First-principles data

DFT-r2SCAN run on strontium selenite(0 1 0) surface (Pnma), terminated by O over SrSeO, from the bulk band edges finished: IP = 6.71 eV
DFT-r2SCAN run on ordered Zr₀.₇₅Ti₀.₂₅N(011̄8) surface (R3̄m), terminated by Zr₃TiN₄ over Zr₃TiN₄ finished: vacuum work function = 2.25 eV
r2SCAN+rVV10 run on BaSnS₃(0 1 1) surface (Pnma), terminated by Ba over S finished: surface energy σ = 0.61 J/m^2
DD-RSH-CAM run on TaRuSb (F-43m), Te on Sb's site (remark: further charges may be stable) finished: (+/0) CTL above the VBM = 1.11 eV, (+/0) CTL below the CBM = 0.00 eV
DFT-HSE06 run on NaLiCO3 (P1), (001) surface, ending in Li over 2 Li, from the bulk band edges finished: CBM depth below vacuum = 0.24 eV
DFT-HSE06 run on hafnia (P2₁/c), magnesium–vacancy pair moving on the hafnium sublattice, monoclinic, 6- charge state (remark: The guest and the vacancy have formal charges of one sign, so they may repel, and be kept together only by the definition) finished: [0 0 1] migration barrier = 2.13 eV, highest saddle-point energy for solute jumps = 1.82 eV
r2SCAN+U run on Sr₆Co₅O₁₅(0 0 1) surface (C2), terminated by 2 O over Sr, from the bulk band edges finished: IP = 4.87 eV
DFT-HSE06 run on Sr₃Pt₂O₆(0 0 1) surface (C2/c), terminated by O over SrPt, from the bulk band edges finished: IP = 5.04 eV
DFT-r2SCAN run on Ca₂YAu₃(1 3 0) surface (Cmmm), terminated by Au over Au and Ca₂Y and, on the other side, terminated by Au over Ca₂Y finished: mean E_surf = 1.00 J/m^2, half the trace of the mean surface stress tensor (tensile positive) = 0.1 N/m
DFT-r2SCAN run on GdHoTi₂O₇ (Fd3̄m), chemically disordered alloy (remark: The cell didn't keep the structure that is given, since the atoms of one kind of site moved 0.10 Å together, so its values are those of a distorted form) finished: formation energy from the elements = -3.63 eV per atom
r2SCAN+rVV10 run on ScOCl (Pmmn), self-trapped electron finished: trapping energy = 0.48 eV, level depth from the CBM (E_CBM − E) = 1.27 eV, strain energy of the distorted lattice = 0.79 eV
r2SCAN+rVV10 run on K2MoOCl5 (Pnma), (011) surface, ending in KCl over Cl and OCl, from the bulk band edges finished: IP = 6.07 eV
DFT-r2SCAN run on InP, S migration by the vacancy mechanism, zinc-blende, on P's site, paired with a vacancy of P, charge 0 (remark: this method missed its lab check) finished: migration energy E_m for 3D transport = 2.12 eV
DFT-HSE06 run on Hf2RhIrAs2 (Pm), interstitial H finished: (+/0) CTL above the VBM = 0.56 eV, (+/0) CTL below the CBM = 0.00 eV
r2SCAN+rVV10 run on AgCuIn2Se4 (I-42m), (101) surface, ending in half a plane of Cu over Se finished: surface energy σ = 0.69 J/m^2
DFT-HSE06 run on CdCl2-type nickel(II) iodide(0001) surface, terminated by I over Ni, from the bulk band edges finished: CBM depth below vacuum = 3.99 eV